Calculated properties

A Ga atom (bonded to 4 O; 3.96 Å from the defect) at interstitial H (charge -1; as a hydroxyl; nearest metals Zn at 2.5 Å, Ga at 2.8 Å, In at 2.9 Å, Zn at 3.0 Å and Ga at 3.1 Å) in amorphous phase of InGaZnO₄ (270 K/ps quench) was studied in HSE06 on r²SCAN geometries (remark: such values missed their lab check; a learned potential made the glass; metals trap two of the electrons, and in HSE06 such forms are almost never as stable as charge +1; includes a lasting rearrangement of the glass), where its ⁷¹Ga quadrupole coupling constant (C_Q) equals -22.9 MHz.